{"compound": "Σ9(221)[1-10] STGB in CsCl-type RuAl with Mn substituted for Al", "system": "GB solute coverage = 3.75 atoms nm⁻²", "method": "r2SCAN + Landauer transport", "remark": "this method missed its lab check on pure metals' clean boundaries; the solute hardly binds there; the solute's site lies off the boundary plane; what a magnetic solute adds depends strongly on the functional; may not be converged", "ΔRA relative to the clean boundary [fΩ m²]": 0.317, "specific resistance [fΩ m²]": 1.17, "average probability of electron reflection [%]": 61.7, "conductance per area from the Landauer formula [×10¹⁵ S/m²]": 0.5284}